According to HSE06, F_i-Sr_Hf in monoclinic HfO2 in No. 14 (remark: Sr_Hf–F_i(0) can rearrange into a lower defect; the host may rearrange around Sr_Hf–F_i(0); Sr_Hf–F_i can rearrange into a lower defect) has a total magnetization for charge state q = 0 of 1 μB.